{"formula": "Sc3Pt2In", "sg": "P4/mmm", "xc": "DFT-r2SCAN", "formation energy per atom [eV atom⁻¹]": -1.1}